1. In3Al2N3P2 (Cm): DFT (r2SCAN) enthalpy of formation -0.5 eV atom⁻¹
2. AgPt2Cu (Pmmm): SevenNet-0 (machine-learned potential) enthalpy of formation 0.0 eV atom⁻¹
3. BaAu2In (R-3m): optB88-vdW enthalpy of formation -0.6 eV atom⁻¹
4. AcLaTl2Se2S2 (P2/m): hybrid DFT (HSE06) enthalpy of formation -1.6 eV atom⁻¹
5. LaYPtCu (Amm2): PET-MAD-S 1.6 (machine-learned potential) enthalpy of formation -0.8 eV atom⁻¹
6. TaWSe3S (Pm): DFT (r2SCAN) (remark: doubtful: it includes the strain energy of another functional's geometry) enthalpy of formation -0.8 eV atom⁻¹
7. Cd7S4Se3 (Imm2): DFT (r2SCAN) enthalpy of formation -0.8 eV atom⁻¹
8. TaMoB2 (Amm2): DFT-PBEsol enthalpy of formation -0.7 eV atom⁻¹
9. GaTaO4 (C2/m): DFT (r2SCAN) enthalpy of formation -2.7 eV atom⁻¹
10. ordered In0.125Ga0.5Al0.375Sb (R3m): DFT (LDA) (remark: doubtful: it includes the strain energy of another functional's geometry) enthalpy of formation -0.1 eV atom⁻¹
11. Mg2TaN3 (Cmc2_1): PET-MAD-S 1.6+D3(BJ) (machine-learned potential) enthalpy of formation -1.3 eV atom⁻¹
12. ordered Cd0.6Zn0.4Se0.2Te0.8 (R3m): DFT-PBEsol enthalpy of formation -0.4 eV atom⁻¹
13. Sc2TiInO (P4/mmm): DFT (r2SCAN) enthalpy of formation -1.5 eV atom⁻¹
14. Ge2S3 (C2/m): rVV10 (remark: doubtful: it relaxed to a cell whose proportions differ from the given one's by over 8%) enthalpy of formation -0.3 eV atom⁻¹
15. GeSb2SeTe3 (R3m): r²SCAN+rVV10 enthalpy of formation -0.1 eV atom⁻¹
16. Cd3PbSe4 (Pm-3m): hybrid DFT (HSE06) enthalpy of formation -0.6 eV atom⁻¹